Simulation summary

Formula  Symmetry  Case  experimental value  Method  Remark  Calculated VBM–CBM gap [eV]
CdZn₃Se₂Te₂  Pm, no. 6  -2.4% biaxial strain in the (010) plane  -  hybrid DFT (HSE06)  -  1.52
AsSeCl  P3m1, no. 156  -  -  revM11  -  5.91
monoclinic HfO2  P21/c  +1% uniaxial strain along [001]  unstrained HfO2 (monoclinic, P21/c): band gap 6.0 eV (approximate)  DFT (PBEsol)  -  3.95
CsTlCu₂Br₄  I222, no. 23  -  -  hybrid DFT (HSE06)  doubtful: it relaxed to a cell whose proportions differ from the given one's by over 8%  4.16